Simulation summary

According to HSE06 ΔSCF on r²SCAN+rVV10 geometries, a C atom (bonded to 3 H and C) of intact adsorbed BuOH on dried amorphous SiO2, with strained, exposed Si and 1.4 free OH per nm² (coverage 0.69 per nm²) (remark: not checked against measurements; one small patch, and a learned potential made the glass; the surface is metastable, as it has a lower form) has a core-level C 1s binding-energy shift (relative to C bonded to 3 H and C in gaseous BuOH) of 0.13 eV.